At the HSE06 on r2SCAN geometries level, an O atom (bonded to 3 In; 3.16 Å from the defect) at an O vacancy (charge 0; the missing O was bonded to 4 In; nearest metals In at 1.9 Å, In at 2.2 Å, In at 2.3 Å, In at 2.7 Å and In at 3.9 Å) in amorphous 4:1:1 indium-gallium-zinc oxide (remark: such values missed their lab check; a learned potential made the glass) shows an oxygen-17 quadrupolar coupling C_Q of 5.54 MHz.

At the r2SCAN level, O interstitial in amorphous In-Ga-O (In:Ga = 2:1) (mean over sites) (remark: a learned potential made the glass; not checked against measurements; it may sooner change its charge at some sites; a lower hop is often missed) shows a lowest single-hop barrier (charge -2, the spare oxide ion moves on) of 0.74 eV.

According to HSE06 on r2SCAN geometries, an O atom (bonded to 2 Ga and 1 Zn; 3.05 Å from the defect) at an O vacancy (charge +2; the missing O was bonded to 2 Ga and 1 Zn; nearest metals Zn at 2.8 Å, Ga at 2.9 Å, Ga at 3.0 Å, Zn at 3.0 Å and Ga at 3.3 Å) in amorphous Ga-Zn oxide (Ga:Zn = 1:2) (remark: such values missed their lab check; a learned potential made the glass; includes a lasting rearrangement of the glass) has an oxygen-17 quadrupolar coupling C_Q of 5.51 MHz.

According to DD-PBE0 on HSE06 geometries, the nitrogen–indium complex (N$_\text{O}$–In$_\text{Hf}$) in m-HfO$_{2}$ (charge +3, spin 1/2, on the O site with 3 Hf at a mean 2.08 Å, about C1 symmetry, nucleus: Hf with 7 O at 2.02 to 2.24 Å and 1 N at 2.58 Å, 2.58 Å from the atom with the most spin) has a net unpaired spin inside the atomic Voronoi polyhedron of 0.001 electrons.

According to r2SCAN+rVV10 on rescaled r2SCAN geometries, one Cl atom captured by the Ir monovacancy in tetragonal IrO$_{2}$ [No. 136] (remark: not checked against measurements) has a log₁₀(N$_{vac}$/N$_{host}$) for a trapped Cl fraction of 0.5 at T = 100 °C of -54.4, a log₁₀(N$_{vac}$/N$_{host}$) for a trapped Cl fraction of 0.5 at T = 400 °C of -30.0 and a log₁₀(N$_{vac}$/N$_{host}$) for a trapped Cl fraction of 0.5 at T = 800 °C of -18.8.

At the r2SCAN+rVV10 level, the reaction Al(HCOO)2* + F* + HCOOH(g) → Al(HCOO)3* + HF(g) at a top Al atom (originally bonded to 5 F) on α-AlF$_{3}$, (11$\bar{2}$0) surface (1.39 nm² cell) (remark: not checked against measurements; a state may be metastable) shows a reaction energy ΔE for taking up the ligand of -0.16 eV.

At the HSE06+D3(BJ) level, an O dangling bond (backed by two Hf) with Cl in place of the O near the interface of amorphous HfO2 on monolayer MoS2 (1.2 Å into the amorphous HfO2 from interface 2) (remark: one site in one model) shows a net spin magnetic moment in charge state 0 of 0.00 Bohr magnetons, a d$_{min}$ of the Cl atom (bond to Hf, q = 0) of 2.543 Å and an intrinsic atomic orbital (IAO) partial charge of Cl in charge state 0 of -0.33 e.

According to HSE06, the F-on-S substitutional defect in unsupported monolayer 2H-MoS$_{2}$ subjected to 2% equibiaxial compression (remark: such sites, shapes and spins missed their lab check) has a total spin moment, charge state +1 of 0.0 Bohr magnetons, a distance from F to the nearest Mo atom, charge state q = +1 of 2.16 Å, a Bader charge of the F atom in charge state +1 of -0.71 e, a total spin moment, charge state 0 of 1 Bohr magnetons, a distance from F to the nearest Mo atom, charge state q = 0 of 2.12 Å and a Bader charge of the F atom in charge state 0 of -0.73 e.

At the ωB97X-D3(BJ) level, the transition state for the gas-phase protolysis reaction SiH$_{2}$ClOCH$_{3}$ + CH$_{3}$OH → SiH$_{2}$(OCH$_{3}$)$_{2}$ + HCl (singlet path) shows a forming H–Cl bond length of 1.85 Å and a Mayer bond order of the forming H-Cl bond of 0.28.

At the rev-vdW-DF2 + harmonic transition-state theory level, outward diffusion of P at the Si/Ti-terminated Ti5Si3(0001) surface (2.1 P atoms/nm², from its most stable site up to 2.15 Å deep to that on the surface) (remark: not checked against measurements) shows a log₁₀ rate constant (s⁻¹) at 200 °C of -16.8, a log₁₀ rate constant (s⁻¹) at 300 °C of -11.6 and a log₁₀ rate constant (s⁻¹) at 400 °C of -8.0.

At the DD-r2SCAN level, a germanium substitutional on magnesium in B1 MgO (net spin 0 μB at charge +2 and 1 μB at charge +1) (remark: one charge is never the lowest (negative U); such values missed their lab check) shows a vertical excitation energy from the defect level to the CBM, initial charge state +1 of 5.20 eV and a vertical emission energy for radiative hole capture at charge state +1 of 3.43 eV.

According to r2SCAN on r2SCAN+rVV10 geometries, reacted SF6 (split into F4S (on La) and 2 × F (on La)) on pristine (0001) facet of hexagonal-phase La$_{2}$O$_{3}$ (coverage 0.83 per nm²) (remark: other products may be lower) has a vacuum level with the adsorbate relative to that of the adsorbate-free surface of 0.35 eV.

At the r2SCAN level, a Ga atom (with a share of the trapped electrons; neighbours O at 1.93, 1.93, 2.00 and 2.27 Å; nearest metal Ga at 2.56 Å; 1.59 Å from the defect) at an O vacancy (charge 0; the missing O was bonded to 1 In, 2 Ga and 1 Zn; nearest metals Ga at 1.6 Å, Ga at 1.6 Å, In at 2.2 Å, Zn at 2.4 Å and In at 3.7 Å) in amorphous 2:1:1 indium-gallium-zinc oxide (remark: not checked against measurements; a learned potential made the glass; with the core hole its sign may differ) shows an initial-state chemical shift of the Ga 1s binding energy from its mean in the defect-free film of 0.66 eV and an initial-state Ga 1s core-level binding energy shift relative to the same atom in the defect-free structure of 0.34 eV.

According to binary-encounter-Bethe (BEB) theory on G0W0 levels//ωB97X-D3(BJ), gaseous GaMe2 (name: dimethylgallium) (remark: not checked against measurements) has a σ$_{ion}$ (total, electron impact, 50 eV) of 9.88 Å², a σ$_{ion}$ (total, electron impact, 70 eV) of 10.3 Å², a σ$_{ion}$ (total, electron impact, 100 eV) of 9.87 Å², a σ$_{ion}$ (total, electron impact, 200 eV) of 7.86 Å², a σ$_{ion}$ (total, electron impact, 500 eV) of 4.78 Å² and a σ$_{ion}$ (total, electron impact, 1000 eV) of 2.98 Å².

At the HSE06 on r2SCAN geometries level, an O atom (bonded to 1 Ga and 3 Zn; 3.66 Å from the defect) at interstitial H (charge +1; as a hydroxyl; nearest metals Ga at 2.5 Å, In at 2.6 Å, In at 2.7 Å, Ga at 2.9 Å and Zn at 3.0 Å) in amorphous In-Ga-Zn oxide (In:Ga:Zn = 1:1:2) (remark: such values missed their lab check; a learned potential made the glass) shows an oxygen-17 quadrupolar coupling C_Q of -2.90 MHz.

According to HSE06, the sulfur–gallium complex (S$_\text{Si}$–Ga$_\text{Si}$) in diamond cubic Si (charge 0, spin 1/2, about C3v symmetry, nucleus: Si with 4 Si at 2.36 to 2.37 Å, 5.88 Å from the atom with the most spin, mean of 6 alike) (remark: probably depends on the cell's size; the isotropic part lacks core polarization) has a ²⁹Si principal hyperfine coupling constant (smallest in magnitude) of -18.4 MHz, an intermediate-magnitude principal value of the ²⁹Si hyperfine tensor of -18.6 MHz and a largest-magnitude principal component of A(²⁹Si) of -20.0 MHz.

According to HSE06, a rhodium substitutional on hafnium in ordered Hf$_{0.5}$Zr$_{0.5}$O$_{2}$ [No. 7] (net spin 1 μB at charge -2 and 0 μB at charge -3, in a metastable form at charge -3) (remark: a lower electronic state was found; such energies were too low in their lab check) has a vertical excitation energy from the defect level to the CBM, initial charge state -3 of 2.33 eV.

According to TASK on r2SCAN geometries, silicon-doped c-BN (F-43m) (Si on 1.56% of N sites, 1.3×10²¹ Si atoms per cm³) (periodic array of neutral dopants, at the undoped r2SCAN lattice, site symmetry 3m, no spin-orbit coupling) (remark: not checked against measurements; another form is close in energy, and other methods may prefer it) has a magnetic moment per dopant atom of 1 Bohr magnetons, an atom-resolved magnetic moment M(Si) of 0.22 Bohr magnetons and a local magnetic moment on the neighbors of Si of 0.29 Bohr magnetons.

At the HSE06 level, an N vacancy near the interface of SiO2 on Si3N4 (model 2) (6.3 Å into the amorphous Si3N4 from interface 2, at a site bonded to 3 Si) (remark: one site in one model; the defect moves or rebonds away from this site; this method missed its lab check) shows an a$_{iso}$ (29Si, atom with the most spin, q = -2) of -1070.3 MHz.

At the r2SCAN-D4/SMD//B3LYP-D4 level, the aqueous cleavage of the Al-As bond of Al(OH)2(H2O)-AsH2 (a cluster model of AlAs) by water (3 further explicit waters, in pure water, hydrolysis) (remark: this method missed its lab check; in ωB97M-V/SMD it lies below a neighboring minimum, so is no barrier from that side; includes the metal's uptake of water; the metal may hold too few waters) shows a relative Gibbs energy of TS2 (hydrogen transfer, 25 °C, separated reactants as zero) of -17.7 kJ mol⁻¹.

At the HSE06-D3(BJ)//r2SCAN+rVV10 level, the etch reaction 1/2 Al2O3(s) + 3 HCl(g) + 2 NMe3(g) → AlCl3(NMe3)2(g) + 1.5 H2O(g) of Al$_{2}$O$_{3}$ (bulk) [R-3c] (remark: only r2SCAN+rVV10 has a lab check's verdict) shows an overall energy of reaction per atom etched of -1.05 eV.

At the HSE06 on r2SCAN geometries level, an In atom (neighbours O at 2.06, 2.08 and 2.08 Å; nearest metal Zn at 3.07 Å; 1.89 Å from the defect) with the most spin in its sphere at an O vacancy with one H 3.6 Å away (charge 0; as H on metal; the missing O was bonded to 2 In and 2 Zn; the metals nearest to the vacant site are In at 1.9 Å, In at 2.2 Å, Zn at 2.3 Å, Zn at 2.5 Å and In at 3.5 Å) in amorphous 1:1:4 indium-gallium-zinc oxide (remark: not checked against measurements; a learned potential made the glass; it may ionize in a larger cell; this method's Ga and In couplings were 30 to 70% too small in two measured radicals; the isotropic part lacks core polarization; this form is never the stable one in HSE06) shows an A$_{iso}$(¹¹⁵In) of 2503 MHz, a ¹¹⁵In HFCC (smallest-magnitude principal component) of 2415 MHz, a principal hyperfine parameter A$_{ii}$ of ¹¹⁵In (second largest in magnitude) of 2421 MHz and a principal hyperfine parameter A$_{ii}$ of ¹¹⁵In (largest in magnitude) of 2672 MHz.

At the HSE06 level, an O atom (bonded to 3 Zr at 1.97 to 2.60 Å; 1.5 Å from the defect's centre; 2.1 Å into the amorphous ZrO2 from the interface) at an O vacancy (charge 0; 2.8 Å into the amorphous ZrO2 from the interface) in a stack of a-ZrO$_{2}$-coated a-SiO$_{2}$ (remark: one small model of the interface; includes a wider rearrangement of the stack; atoms move off their sites) shows a ground-state IAO charge of O of -0.79 e.

At the optB86b-vdW on r2SCAN geometries level, vacancy-assisted calcium migration in orthorhombic TiSi [No. 62] (on Si's site, paired with a vacancy of Si, axes b < c < a) (remark: not checked against measurements; activation energies built on it missed their lab check) shows an energy barrier for migration parallel to [010] of 2.88 eV, an upper-bound migration barrier for diffusion in the (100) plane of 3.70 eV, an upper bound on the migration barrier for three-dimensional diffusion of 4.47 eV and a peak energy of the highest impurity–vacancy exchange step, measured from the most strongly bound impurity–vacancy pair of 2.88 eV.